DFT results

When titanium monosilicide (Cmmm) is calculated with LDA, the DOS within ~0.4 eV of EF is 0.594 states/eV per atom.

When a neutral N vacancy (site 2 of 2) in Ti5CN4 (R-3m) (calculated in a cell of 40 atoms) is calculated with PBEsol, the DOS within ~0.4 eV of EF is 0.376 states/eV per atom.

When a Zn-for-Al substitution (next to 8 Al and 4 Nb) in TiNbAl6 (P4/mmm) (1-in-24 replacement) is calculated with r2SCAN, the DOS within ~0.4 eV of EF is 0.334 states/eV per atom.

When a neutral Mo vacancy (site 2 of 2) in NbMoN2 (P3m1) (calculated in a cell of 32 atoms) is calculated with r2SCAN, the DOS within ~0.4 eV of EF is 0.336 states/eV per atom.

We ran LAK on a W-for-Ti substitution in TiNbAlC (P-3m1) (1-in-8 replacement) and found that its DOS within ~0.4 eV of EF is 0.332 states/eV per atom.

We ran PBE on a P-for-C substitution in zirconium sulfocarbide MAX phase (1-in-8 replacement) and found that its DOS within ~0.4 eV of EF is 0.264 states/eV per atom.

When LiFeAs (P4/nmm) is calculated with PBEsol, the DOS within ~0.4 eV of EF is 0.669 states/eV per atom, the spin polarization near the Fermi level is -25.27 % and the largest atomic spin magnetic moment is 0.312 Bohr magnetons.

We ran PBEsol on TiNi3As4 (P-3m1) and found that its DOS within ~0.4 eV of EF is 0.501 states/eV per atom.

We ran LAK on ordered W0.875Mo0.125 (P-4m2) and found that its DOS within ~0.4 eV of EF is 0.345 states/eV per atom.

When a B-for-C substitution in Zr3CN2 (P-1) (1-in-4 replacement) is calculated with PBE, the DOS within ~0.4 eV of EF is 0.279 states/eV per atom.

We ran PBE on a P-for-C substitution (next to 3 Nb and 3 Ti) in NbTi3C4 (R-3m) (x_P = 6.25%) and found that its DOS within ~0.4 eV of EF is 0.263 states/eV per atom.

We ran optB86b-vdW on titanium (P6/mmm) and found that its DOS within ~0.4 eV of EF is 1.073 states/eV per atom.

We ran PBEsol on a K-for-Sr substitution in Sr2HfRuO6 (I4/m) (1-in-6 replacement) (remark: doubtful) and found that its DOS within ~0.4 eV of EF is 0.271 states/eV per atom, its M_tot per cell is 6.999 Bohr magnetons and its largest atomic spin magnetic moment is 1.184 Bohr magnetons.

We ran r2SCAN on fluorite-type nickel disilicide (remark: doubtful) and found that its DOS within ~0.4 eV of EF is 0.257 states/eV per atom.

When a neutral Bi antisite on the Au site in cubic Laves phase Au2Bi (calculated in a cell of 24 atoms) is calculated with r2SCAN (remark: doubtful), the DOS within ~0.4 eV of EF is 0.348 states/eV per atom.

When a neutral Al-on-P antisite in Pt5AlP (P4/mmm) (28-atom cell) is calculated with PBEsol, the DOS within ~0.4 eV of EF is 0.267 states/eV per atom.